Compound; System; Method; Remark; ΔE_rxn for the same dissociation from isolated reactants to the lowest-energy product located (not necessarily the bonding shown in the equation) [eV]
hydroxylated anatase TiO₂(001) surface with 4.7 terminal OH per square nanometre; etch step HF(g) → F (on 1 Ti) + H (on 1 O) (HF splitting its H-F bond, starting over Ti and O), 1.28 nm² slab cell; rev-vdW-DF2//r2SCAN+rVV10; "not checked against measurements; other bonds change too"; -0.58